rhombohedral Cs₄Zr₃Br₁₂ (space group R3̄m)
functional: r2SCAN+rVV10
heat of formation: -1.80 eV atom⁻¹